Simulation summary

crystal; case; theory; remark; defect level (+1/0) above the valence band edge of monolayer WS₂ [eV]; trap depth ε(+1/0) below the monolayer WS₂ CBM [eV]; thermodynamic charge-state transition energy (+1/0) measured from the valence band top of amorphous HfO₂ [eV]; trap depth below the conduction band of amorphous HfO₂, +1/0 transition [eV]; defect level (+1/-1) above the valence band edge of monolayer WS₂ [eV]; trap depth ε(+1/-1) below the monolayer WS₂ CBM [eV]
H interstitial near the amorphous HfO₂/monolayer WS₂ interface; 0.4 Å deep on the ML WS₂ side of interface 2, +1 charge state bonded to 1 O, -1 charge state bonded to 1 Hf; HSE06+D3(BJ); "one site in one model; one charge is only metastable; this method missed its lab check"; 4.19; -2.12; 5.54; 0.02; 2.72; -0.65